Computed values

Q: What does r2SCAN give for potassium substituting for dysprosium in bixbyite Dy2O3 (substitutional site 8a, coordination number 6 with O ligands, mean bond length at the site 2.28 Å)?
A: The number of unpaired non-4f electrons (q = -1) is 1 and the number of unpaired non-4f electrons (q = -2) is 0.0.